Computed values

Sn2TeS6 [P-31m], P substituting for S, 1 in 18 | HSE06+D3(BJ) | calculated largest eigenvalue gap in the neighborhood of the Fermi level: 1.128 eV | calculated HOMO-LUMO gap: 0.000 eV
Zr₄Ru₇Ge₆ [Im-3m], neutral Zr vacancy defect (VZr), supercell size: 34 atoms, reference: pure elements | r2SCAN | energy of formation: 4.60 eV
Ba₃ScPb₂O₉ [P-3m1] | r²SCAN+rVV10 | N(E) within ~0.4 eV of E_F: 0.669 states/eV per atom
BiAsSe [Pnma], (110) surface, film thickness 5.2 Å | r2SCAN | EA: 3.23 eV